NbNi4Al [C2/m, No. 12] was studied in r2SCAN, where its unscreened plasma frequency equals 3.83 eV, its rms band velocity at the Fermi level equals 2.94 ×10⁵ m/s, its resistivity–mean free path product (ρλ) equals 10.7 ×10⁻¹⁶ Ω m², its smallest principal plasma frequency equals 2.83 eV, its largest principal plasma frequency equals 4.56 eV and its ρ × λ (best axis) equals 7.67 ×10⁻¹⁶ Ω m².
Within r2SCAN+rVV10, Tl2CeU2S6 [C2/m] is found to have a Tl 6s orbital occupancy per atom of 1.9, a barycentre of the filled part of the Tl 6s band referenced to the Fermi energy of -5.44 eV, a Tl 6p orbital occupancy per atom of 0.8, a Ce 5d orbital occupancy per atom of 1.7, a Ce 4f orbital occupancy per atom of 1.2 and a barycentre of the filled part of the Ce 4f band referenced to the Fermi energy of -0.60 eV.
AlTi2VO6 [P1] was studied in HSE06, where its theoretical lowest direct bandgap equals 1.64 eV.
Mg30ZnVO32 [P4/mmm, No. 123] was studied in r2SCAN+U, where its E_f equals -3.0 eV/atom.
BaAg2Zn3 [P6/mmm, No. 191] was studied in r2SCAN, where its spectral width of the hyperbolic regime equals 0.00 eV and its mean imaginary part of the interband dielectric function from 800 to 2500 nm equals 36.
Within r2SCAN, Ti5Co [Cmcm, No. 63] is found to have a L* value of 79, a CIE a* of 2, a color parameter b* of 0.00 and a CIE 1976 a,b chroma of 2.
K3Sc3US8 [R-3m, No. 166] was studied in r2SCAN+rVV10, where its electron mass m* in the basal (ab) plane equals 5.8 m_e.
Bi2CuO4 [P4/ncc, No. 130] was studied in r2SCAN, where its K_0 equals 61 GPa.
Within r2SCAN, Pr2Ta2O7Cl2 [C2/m, No. 12] is found to have a shear modulus μ of 63.0 GPa, an elastic modulus (E) of 164 GPa, a Poisson ratio (ν) of 0.30, a ρ_calc of 7.08 g cm⁻³, a bulk modulus −V(∂P/∂V) of 134 GPa and an A_U of 0.81.
Within r2SCAN+rVV10, Cs2Ni2RhS4 [Fmmm] is found to have an electric field gradient V_zz at Cs of -6.36 ×10²¹ V/m², a η_Q(Cs) of 0.13, a size of the Cs NMR quadrupolar coupling C_Q of 0.528 MHz, a highest Cs NQR frequency of 0.113 MHz, an electric field gradient V_zz at Ni of -11.9 ×10²¹ V/m² and a η_Q(Ni) of 0.58.
Within HSE06, NiTe4O12 [P1] is found to have a largest absolute integrated magnetization in any Ni atomic sphere of 1.69 μ_B.
Within r2SCAN, Ag3In8Ga [Pm-3m, No. 221] is found to have an unscreened intraband plasma energy of 6.36 eV, an energy of the lowest plasmon mode of 10.65 eV, a localised surface plasmon Q factor (−ε_1/ε_2) for 633 nm light of 1.5, a solar absorptivity of the opaque material of 18 %, a daylight transmittance of a 10 nm film of 18 % and a mean imaginary part of the interband dielectric function from 800 to 2500 nm of 59.
NiZr2Se4 [C2/m, No. 12] was studied in r2SCAN, where its E_f equals -1.3 eV/atom.
Within r2SCAN, NiRhBi2 [P-3m1, No. 164] is found to have a K_0 of 112 GPa.
ScRhIrIn [F-43m, No. 216] was studied in r2SCAN, where its E_f equals -0.8 eV/atom.
Nb5Se2S2 [C2/m, No. 12] was studied in r2SCAN, where its Fermi-level density of states equals 0.52 per eV per atom.